Calculated properties

We ran PBEsol on CsCl-type YZn (+3% [001] uniaxial strain) and found that its electron-phonon resistivity at 300 K is 64 μΩ-cm. As measured, unstrained YZn (β' (ordered beta-brass type), Pm-3m) has a resistivity of 30 μΩ cm (single crystal, 298 K, approximate value).
When hexagonal Be (beryllium) [P63/mmc] is calculated with r²SCAN (remark: doubtful), the electron-phonon resistivity at 300 K is 3 μΩ-cm. In the lab, it shows a resistivity of 4 μΩ cm (298 K, conductivity).
We ran PBEsol on rhombohedral AlZrC2 [R-3m] and found that its electron-phonon resistivity at 300 K is 19 μΩ-cm.
When hexagonal LaPt5 [P6/mmm] (at the lattice parameters of LaZn5) is calculated with PBEsol, the electron-phonon resistivity at 300 K is 20 μΩ-cm.
When hcp silver (+3% [1-100] uniaxial strain) is calculated with PBEsol, the electron-phonon resistivity at 300 K is 2 μΩ-cm. In experiments on unstrained Ag (cubic, Fm-3m), the resistivity is 1.59 μΩ cm (293 K).
When β-brass (CuZn) [Pm-3m] (8 GPa) is calculated with r²SCAN, the electron-phonon resistivity at 300 K is 3 μΩ-cm. Measurements on CuZn (Pm-3m) at ambient pressure find a resistivity of 6 μΩ cm (298 K).
When hexagonal ordered Zr0.5Ti0.5N [P-6m2] is calculated with r²SCAN, the electron-phonon resistivity at 300 K is 21 μΩ-cm.
We ran r²SCAN on trigonal Ag3In [P-3m1] and found that its electron-phonon resistivity at 300 K is 6 μΩ-cm.
When hexagonal V2CN [P-6m2] is calculated with PBEsol, the electron-phonon resistivity at 300 K is 14 μΩ-cm.
When trigonal RuIr [P-3m1] is calculated with PBEsol, the electron-phonon resistivity at 300 K is 8 μΩ-cm.
When TiHfCO [P4/mmm] (on the lattice of TiHfCN) is calculated with PBEsol, the electron-phonon resistivity at 300 K is 20 μΩ-cm.
When tetragonal Ti2Mo2CN [I-4m2] is calculated with PBEsol, the electron-phonon resistivity at 300 K is 79 μΩ-cm.